Calculated properties

DFT (PBEsol) gives the band of the bend of OH bonded to Si (mixed with the Si-O stretch of OH bonded to Si; motion of the slab's own bonds; the higher in wavenumber of 2 such; 3 modes per cell) at the reacting site before the step O-SiMe3* + Si2Cl6 → O-Si(SiCl3)Cl2* + SiMe3Cl (earlier: SiMe3(NMe2) binds at O-H and loses NMe2 as HNMe2; SiCl3 = trichlorosilyl) on α-cristobalite SiO2(101) with 4.9 single silanols per nm² (1.6 nm² cell) (remark: such values missed their lab check in r2SCAN+rVV10) an intensity-weighted centroid of the harmonic frequencies of 989 cm^-1.